Simulation summary

Task: estimate the DFT-PBEsol result for In₂GaAlO₆ in R3 (uniaxial [0001] strain of -1%).
Answer: hole effective mass m_h* harmonically averaged over directions 1.738 m0, ΔE vs. the undeformed cell 0.812 meV/atom and uniaxial normal stress (compression negative) -2.116 GPa

Task: estimate the PET-OMat-S (machine-learned potential) result for ordered Hf₀.₅Ti₀.₅O₂ in P2₁2₁2 (biaxial ε_∥ = -2%, (001) plane).
Answer: ΔE vs. the undeformed cell 9.423 meV/atom and ⟨σ_∥⟩ (tension positive) -6.559 GPa